First-principles data

[HSE06 on r²SCAN geometries] amorphous InGaZnO4, Ga atom (neighbours O at 1.90, 1.90, 1.91 and 1.96 Å; H at 1.90 Å; nearest metal Ga at 3.10 Å; 1.9 Å from the defect) at an O vacancy holding one H (charge +1; as H on metal; the missing O was bonded to 1 In and 2 Ga; nearest metals Ga at 1.9 Å, Ga at 2.1 Å, In at 2.3 Å, Zn at 2.8 Å and Zn at 3.1 Å) (remark: such values missed their lab check; a learned potential made the glass; includes a lasting rearrangement of the glass): quadrupole interaction constant C_Q of the ⁷¹Ga nucleus = 12.3 MHz, asymmetry parameter η of the electric field gradient tensor = 0.64